We ran HSE on a substitutional Tc impurity at the Ti site (Tc_Ti) in rutile (titanium dioxide) (N↑ − N↓ equivalent to 2 μB at q = -1 and 3 μB at q = -2) (remark: depends on the cell's size; such energies were too low in their lab check) and found that its vertical absorption energy for exciting an electron from the defect at charge -2 to the conduction band is 1.26 eV.

When interstitial O (O_i) in cubic yttrium oxide (Ia-3, cubic) (N↑ − N↓ equivalent to 1 μB at q = +1 and 0 μB at q = 0) is calculated with HSE (remark: the host also self-traps holes; such energies were too low in their lab check), the vertical photoionization energy for hole emission from charge state +1 is 2.41 eV.

When the Sc-H pair (Sc_Hf–H_i) in ordered Hf0.5Zr0.5O2 (Pc, monoclinic) (spin magnetic moments of 1 and 0 μB in charge states +1 and 0, respectively, metastable in charge state +1) is calculated with HSE (remark: the host also self-traps holes; such energies were too low in their lab check), the vertical photoionization energy for hole emission from charge state +1 is 1.79 eV.

When Ba on Hf's site next to interstitial H in monoclinic HfO2 (P21/c) (net spin 1 μB at charge 0 and 0 μB at charge -1, in a metastable form at charge -1) is calculated with r²SCAN (remark: one charge is never the lowest (negative U); the host also self-traps holes; such energies were too low in their lab check), the vertical photoionization energy for hole emission from charge state 0 is 2.17 eV.

When Si on La's site in hexagonal La2O3 (P-3m1) (net spin 0 μB at charge +1 and 1 μB at charge 0) is calculated with HISS (remark: one charge is never the lowest (negative U); depends on the cell's size; such values missed their lab check), the vertical absorption energy for exciting an electron from the defect at charge 0 to the conduction band is 1.64 eV.

When a substitutional Mo impurity at the Al site (Mo_Al) in w-aluminum nitride (N↑ − N↓ equivalent to 4 μB at q = -1 and 5 μB at q = -2) is calculated with HISS (remark: such values missed their lab check), the vertical absorption energy for exciting an electron from the defect at charge -2 to the conduction band is 1.92 eV, the vertical photoluminescence energy for hole capture at charge -2 is 4.70 eV and the vertical photoionization energy for hole emission from charge state -1 is 6.59 eV.

When an oxygen divacancy (V_O–V_O) in α-alumina (R-3c, rhombohedral) (N↑ − N↓ equivalent to 1 μB at q = -1 and 0 μB at q = -2) is calculated with HSE (remark: such energies were too low in their lab check), the vertical absorption energy for exciting an electron from the defect at charge -2 to the conduction band is 1.78 eV and the vertical photoluminescence energy for hole capture at charge -2 is 6.33 eV.

When a substitutional Mg impurity at the Zr site (Mg_Zr) in monoclinic zirconia (P21/c, monoclinic) (N↑ − N↓ equivalent to 1 μB at q = +1 and 0 μB at q = 0) is calculated with DD-r²SCAN (remark: the same atoms are lower as another defect; the host also self-traps holes; such values missed their lab check), the vertical photoionization energy for hole emission from charge state +1 is 2.70 eV.